HSE06 hybrid DFT gives a Li_Ga-Ge_Ga pair in gallium mononitride (charge +1, spin 1, about C1 symmetry, nucleus: Li with 4 N at 1.92 to 2.33 Å, part of the defect, 2.33 Å from the atom with the most spin) a ⁷Li A-tensor eigenvalue with the smallest absolute value of -0.34 MHz, a ⁷Li principal hyperfine coupling constant of intermediate magnitude of -1.79 MHz and a ⁷Li principal hyperfine coupling constant of largest magnitude of -5.78 MHz.